Simulation summary

hybrid DFT (HSE06) predicts that monoclinic RbCrCl3(100) (C2/c) (12.0 Å film) (remark: not the ground state) has a surface energy per unit area of 0.10 J/m^2. CHGNet 0.3.0 (machine-learned potential) gives hexagonal GdCuCd(10-10) (P-62m) (19.2 Å film) a surface energy per unit area of 0.78 J/m^2. r2SCAN+D4 predicts that the (11-20) surface of RbK2Bi (P-6m2) (6.2 Å film) has a surface energy per unit area of 0.20 J/m^2. MACE-MPA-0 (machine-learned potential) predicts that the (100) surface of Fe3PtNi2 (Pmma) (3.6 Å film) has a surface energy per unit area of 2.03 J/m^2. DFT (PBEsol) gives trigonal ScIn2N3(10-10) (P-3m1) (5.6 Å film) a surface energy per unit area of 2.50 J/m^2. hybrid DFT (HSE06) gives the (110) surface of Ca3ZrPd4 (P4/mmm) (12.0 Å film) (remark: doubtful: it includes the strain energy of another functional's geometry) a surface energy per unit area of 0.83 J/m^2. SevenNet-0 (machine-learned potential) predicts that orthorhombic CaNbBi2O8(100) (Cmmm) (10.4 Å film) has a surface energy per unit area of 0.54 J/m^2. DFT (PBEsol) predicts that hexagonal HgP2(11-20) (P6_3/mmc) (4.9 Å film) has a surface energy per unit area of 0.43 J/m^2. DFT (r2SCAN) gives tetragonal Mg2LaPd2(100) (I4/mmm) (4.1 Å film) a surface energy per unit area of 1.02 J/m^2. DFT (r2SCAN) gives tetragonal CoNi2(001) (I4_1/amd) (15.5 Å film) a surface energy per unit area of 2.51 J/m^2. DFT (LDA) gives the (001) surface of Ca2AsH (P4/nmm) (8.1 Å film) (remark: doubtful: it includes the strain energy of another functional's geometry) a surface energy per unit area of 0.69 J/m^2. hybrid DFT (HSE06) predicts that cubic Ta2NbRu(110) (Fm-3m) (6.8 Å film) (remark: doubtful: it includes the strain energy of another functional's geometry) has a surface energy per unit area of 2.85 J/m^2. SevenNet-0 (machine-learned potential) predicts that the (11-20) surface of Mo4C3 (R3m) (4.5 Å film) has a surface energy per unit area of 2.38 J/m^2. LAK predicts that monoclinic Li2TaO3(010) (C2/m) (8.8 Å film) (remark: doubtful: it includes the strain energy of another functional's geometry) has a surface energy per unit area of 1.82 J/m^2. DFT (PBEsol) gives the (100) surface of BaRhGe3 (I4mm) (6.8 Å film) a surface energy per unit area of 0.93 J/m^2. PET-OMat-S (machine-learned potential) predicts that orthorhombic Sr2FeO3(010) (Immm) (7.6 Å film) has a surface energy per unit area of 0.90 J/m^2.